Simulation summary

compound & symmetry & theory & average bond length from Ta to its 15 closest atoms [angstrom] & average bond length from Nb to its 15 closest atoms [angstrom] \\
\hline
TaNbMo2Ir4Si4 & Pm & PBEsol & 2.925 & 2.925 \\